Calculated properties

Crystal  Space group  System  Functional  Remark  Result
H-covered diamond(111) with one H per top C site  -  ordered monolayer of the alkyne C12H5F17 (C-H* + R-C≡CH → C-CH=CHR*, R = 1H,1H,2H,2H-perfluorodecyl), molecules packed at 3.65 per nm², 2 to a cell  rev-vdW-DF2  this kind of calculation missed its lab check  coating thickness t (highest atom of the surface before coating to highest atom of the monolayer, H ignored) 14.9 angstrom
molecular O2 trapped interstitially in an amorphous In/Ga/Zn oxide, In:Ga:Zn = 1:1:2  -  avg. of sites next to voids, E_C − E_F = 0, ref. O2(g)  HISS  a learned potential made the glass; not checked against measurements, and a related check on crystals missed; without dispersion  energy required to form the defect in charge state -1 -0.14 eV
hexagonal La2O3  -  fluorine–vacancy complex (F_O–V_O), charge -2, spin 3/2, on the O site with 6 La at a mean 2.73 Å and the O site with 4 La at a mean 2.39 Å, about Cs symmetry, nucleus: La with 6 O at 2.40 to 3.05 Å, 3.76 Å from the atom with the most spin  HSE06 hybrid DFT  hardly checked against measurements for such a metal; the ground state is unsure; the orbital term is left out, and may be large; the isotropic part lacks core polarization  eigenvalue of the ¹³⁹La hyperfine interaction tensor with the smallest absolute value 28.0 MHz; intermediate-magnitude principal value of the HFC tensor A(¹³⁹La) 33.7 MHz; largest-magnitude principal value of the ¹³⁹La hyperfine tensor 37.8 MHz
cubic InP  No. 216  ruthenium substitutional on indium (Ru_In), most stable geometry for each charge state  HSE06 hybrid DFT  -  thermodynamic transition level ε(+1/0) relative to the valence band maximum at a hydrostatic volumetric strain of -1.5% 0.852 eV; thermodynamic transition level ε(+1/0) relative to the valence band maximum at a hydrostatic volumetric strain of +1.5% 0.869 eV; defect level (+1/0) above E_v with -2% biaxial strain in the (001) plane, in the energetically preferred orientation 0.690 eV; defect level (+1/0) above E_v with +2% biaxial strain in the (001) plane, in the energetically preferred orientation 0.679 eV; defect level E(+1/0) − E_v in the most stable orientation, uniaxially stressed along [110] to -1% strain 0.794 eV; defect level E(+1/0) − E_v in the most stable orientation, uniaxially stressed along [110] to +1% strain 0.784 eV
Cu(CF2C(O)CHC(CF3)O) adsorbed on Al/Cu-terminated η2-CuAl(001) (axes b < c < a)  -  -  r²SCAN+rVV10//rev-vdW-DF2  the same calculation in rev-vdW-DF2 missed its lab check  E_f [Cu(s)/H2O(g)/CH4(g)/HF(g)/H2(g) references] 8.29 eV
4H-SiC  -  beryllium–sulfur complex (Be_Si–S_C), 4H polytype, charge +1, spin 1/2, on the hexagonal site of Si and the quasi-cubic site of C, about C1 symmetry, nucleus: Si with 4 C at 1.87 to 1.90 Å, 1.87 Å from the atom with the most spin  HSE06 hybrid DFT  the isotropic part lacks core polarization  A_iso(²⁹Si) 26.9 MHz; ²⁹Si anisotropic HFCC A_aniso (A∥ = A_iso + 2A_aniso) -1.68 MHz
Ge at the Σ7 (321)[-111] symmetric tilt grain boundary in bcc Mo  -  substituting on the most compressed Mo site, one solute atom per 0.93 nm²  r2SCAN meta-GGA  this method missed its lab check  segregation energy ΔE_seg from a bulk Mo substitutional site (negative if bound) -0.94 eV
Zn4SeS3  No. 215  nickel in an interstitial position (Ni_i), ordered phase of the alloy  HSE06 hybrid DFT  -  nearest-neighbour Ni–S distance, charge state +2 2.56 angstrom; nearest-neighbour Ni–S distance, charge state +1 2.33 angstrom; nearest-neighbour Ni–S distance, charge state 0 2.23 angstrom
Fe  No. 229  Cl bound to a monovacancy, ferromagnetic state, Cl–Fe coordination number 14  RPBE  not checked against measurements; the small cell strains the interstitial, raising its energy  binding energy of interstitial chlorine to the vacancy excluding ZPE (positive for attraction) 4.13 eV; E_bind(Cl_i–vacancy) incl. ZPE (attraction positive) 4.18 eV
monoclinic Ga2O3  -  zirconium–vacancy complex (Zr_Ga–V_Ga), 4-fold O-coordinated Ga site (mean distance 1.84 Å) and 4-fold O-coordinated Ga site (mean distance 1.84 Å), total magnetic moment 2 μB for q = 0 and 1 μB for q = -1  HSE06 hybrid DFT  it has rearranged away from the named sites; one charge is never the lowest (negative U); the carrier changes its orbital on the way; the host also self-traps holes; such barriers missed their lab check, and real ones can be far lower  Marcus barrier for hole capture in charge state -1 0.08 eV
a single Rh adatom at a B step (with a triangular microfacet) of Pd(111)  -  -  transition-state theory on r²SCAN+rVV10 with PBEsol's prefactor  this method missed its lab check on barriers; the adatom is metastable, as it's lower once it enters or rearranges the surface; the slab's magnetism may be an artefact  Γ_edge per path for hops along the step foot at 25 °C 86000 s⁻¹; Γ_edge per path for hops along the step foot at 100 °C 2.6e+06 s⁻¹; Γ_edge per path for hops along the step foot at 250 °C 1.3e+08 s⁻¹; Γ_edge per path for hops along the step foot at 400 °C 1.1e+09 s⁻¹
Cl adsorbed on clean ZrN(100), coverage 14.3 nm⁻²  -  reaction 1/2 Cl2(g) → Cl(surface), 0.84 nm² surface cell  rev-vdW-DF2//r²SCAN+rVV10  not checked against measurements; a rebuilt layer, which a real surface needn't reach; its electronic state is in doubt; the slab may be too thin; this coverage is unstable against its neighbours, or a lower structure was missed  average reaction energy from zero to this coverage -2.14 eV; average ΔE of reaction over the coverage range from 9.5 per nm² to the present coverage -1.20 eV
step NH3* + Cl* → NH2* + HCl* on Rh(211) with a preadsorbed Cl coverage of 5.6 nm⁻²  -  surface cell area 1.07 nm²  rev-vdW-DF2  this method missed its lab check on clean surfaces' barriers; the layer rearranges into a higher form than its reference, and a lower one may exist; the clean surface's value is doubtful  transition-state destabilisation relative to the clean surface, both energies referenced to the gas (positive = less stable) 0.54 eV
OH/H-terminated Si(100)-(2×1) (one of each per dimer, all OH on the same side of the dimer row)  -  C atom (in C9H24HfN3; bonded to 3 H and N; one of 3 alike) of the adsorbed product of the step O-H* + Hf(NEtMe)4 → O-Hf(NEtMe)3* + HNEtMe, adsorbate coverage of 0.85 per nm²  HSE06 ΔSCF on r²SCAN+rVV10 geometries  not checked against measurements; the surface is metastable, as it has a lower form; the product may have lower forms  carbon 1s core-electron binding-energy shift relative to C bonded to 3 H and N in gaseous Hf(NEtMe)4, averaged over 4 such atoms -0.28 eV
polar orthorhombic (Pca21) HfO2 with Al on 6.25% of the cation sites and V on 6.25% of the cation sites  -  stress-free, one quasi-random Hf28Al2V2O64 cell, uniform polarization reversal with the polar and spacer layers swapping roles  r²SCAN+rVV10  not checked against measurements  polarisation switching barrier 19.0 meV per formula unit; ΔE between final and initial polarization states, E_final − E_initial, with dopants kept on their original sites -9.0 meV per formula unit; spontaneous polarization P_s (half the switched charge along c) 36.7 μC/cm²
HfZrO4  No. 7  tungsten–yttrium complex (W_Hf–Y_Zr), atomically ordered alloy, global-minimum geometry for each charge state q  HSE06 hybrid DFT  the supercell may bias an open shell's anisotropy; not checked against measurements  thermodynamic transition level ε(0/-1) relative to the valence band maximum at a hydrostatic volumetric strain of -1.5% 3.758 eV; thermodynamic transition level ε(0/-1) relative to the valence band maximum at a hydrostatic volumetric strain of +1.5% 3.688 eV; thermodynamic transition level ε(0/-1) relative to the valence band maximum under -2% biaxial strain in the (001) plane 3.776 eV; (0/-1) charge transition level above the VBM at -1% strain under uniaxial stress along [100] 3.698 eV; (0/-1) charge transition level above the VBM at +1% strain under uniaxial stress along [100] 3.736 eV
gas-phase protolysis Sc(Me-amd)3 + N2H4 → Sc(Me-amd)2(NH2NH) + HMe-amd  -  HMe-amd: N,N'-dimethylacetamidine, Me-amd: N,N'-dimethylacetamidinate  transition-state theory with Eckart tunneling on ωB97M-V//ωB97X-D3(BJ)  this method missed its lab check on rates; overstated, as the saddle lies below the reactants  log₁₀ reaction probability per collision (100 °C, high-pressure limit) -5.5; log₁₀ reaction probability per collision (200 °C, high-pressure limit) -4.1; log₁₀ reaction probability per collision (300 °C, high-pressure limit) -4.2; log₁₀ reaction probability per collision (400 °C, high-pressure limit) -4.4
zinc-blende AlAs  F-43m  vacancy of As, net spin 1 μB at charge +2 and 0 μB at charge +1  r²SCAN + one-dimensional multiphonon theory with HSE06 coupling  one charge is never the lowest (negative U); other routes probably dominate; such values missed their lab check badly, and real capture can be far faster  direct NMP hole capture cross section, 300 K, charge state +1 1.9e-23 cm²
VSi2  P6222  free-standing 2.32 nm thick (0001) film, 11 atomic layers, 300 K, current along [11-20], by projection on atomic spheres  r2SCAN meta-GGA  magnetic here, unlike the bulk, perhaps spuriously  relative contribution of atomic layer 1 from the top (vanadium and silicon) to the ballistic conductance 6.5 %; relative contribution of atomic layer 2 from the top (vanadium and silicon) to the ballistic conductance 8.6 %; relative contribution of atomic layer 3 from the top (vanadium and silicon) to the ballistic conductance 9.1 %; relative contribution of atomic layer 4 from the top (vanadium and silicon) to the ballistic conductance 8.5 %; relative contribution of atomic layer 5 from the top (vanadium and silicon) to the ballistic conductance 11.4 %; relative contribution of atomic layer 6 from the top (vanadium and silicon) to the ballistic conductance 11.1 %
Ge(100)-2×1 with the dangling bond of every dimer atom saturated by one H  -  etch step (*Ge)2(*GeH)Ge(OCH3) + HF(g) → (*Ge)2GeF(OCH3) + *GeH2 (HF breaking the Ge-Ge dimer bond), 1.28 nm² surface cell  rev-vdW-DF2//r²SCAN+rVV10  not checked against measurements  ΔE_ads prior to reaction (< 0 when bound) -0.57 eV; product energy relative to the separated reactants -0.48 eV
α-Al2O3  R-3c  Ca on Al's site next to a vacancy of O, in its lowest form at each charge  DD-r²SCAN  the supercell may bias an open shell's anisotropy; not checked against measurements  slope of the defect formation energy versus biaxial strain in the (001) plane (tensile positive) for charge state 0 -297 meV/%; rate of change of the formation energy with uniaxial-stress tensile strain along [100], q = 0, lowest value over orientations -125 meV/%; maximum ∂E_form/∂ε over orientations, uniaxial tension along [100] with lateral relaxation, charge state 0 -77 meV/%
the reaction Ir(cod)(Cp)* + O* → Ir(cyclo[CCHCHCHCH])(cod)* + OH* on Ir(111) precovered with 7.4 O per nm²  -  1.61 nm² cell, cod: 1,5-cyclooctadiene  harmonic transition-state theory on rev-vdW-DF2  this method missed its lab check on clean surfaces' barriers; a lower path, on which other bonds change too, may exist; may be too fast, as any rise to the separated fragments isn't counted  log10 of the site-normalized forward rate constant in s⁻¹ at unit coverages, 200 °C 6.3; log10 of the site-normalized forward rate constant in s⁻¹ at unit coverages, 300 °C 7.5; log10 of the site-normalized forward rate constant in s⁻¹ at unit coverages, 400 °C 8.3
Hf  No. 194  [10-10] tensile deformation with full transverse and shear relaxation  r2SCAN meta-GGA  past the first instability in r2SCAN  minimum phonon frequency over q-points commensurate with a small supercell at a tensile strain of 7.5% (excluding acoustic modes at Γ, imaginary given as negative) -0.81 THz; minimum phonon frequency over q-points commensurate with a small supercell at a tensile strain of 12.5% (excluding acoustic modes at Γ, imaginary given as negative) -1.25 THz; minimum phonon frequency over q-points commensurate with a small supercell at a tensile strain of 20% (excluding acoustic modes at Γ, imaginary given as negative) -1.40 THz
lone Co adatom at a square-microfaceted A step on Pt(111)  -  -  transition-state theory on r²SCAN+rVV10 with PBEsol's prefactor  this method missed its lab check on barriers; the slab's magnetism may be an artefact  per-path rate constant for interlayer hopping down the step at 25 °C 200000 s⁻¹; per-path rate constant for interlayer hopping down the step at 100 °C 5.7e+06 s⁻¹; per-path rate constant for interlayer hopping down the step at 250 °C 2.5e+08 s⁻¹; per-path rate constant for interlayer hopping down the step at 400 °C 2e+09 s⁻¹